Simulation summary

[In(OH)2(H2O)4]⁺ cation in water, S = 0 state in an octahedral environment | B3LYP-D4/C-PCM with 12 explicit outer waters | average In–O distance to the hydroxo ligands: 2.117 Å | average In–OH₂ bond length: 2.250 Å | avg. no. of H-bonds donated to outer H₂O: 9.5 | average hydrogen-bond number ⟨NHB⟩ (donor: outer waters, acceptor: solute): 4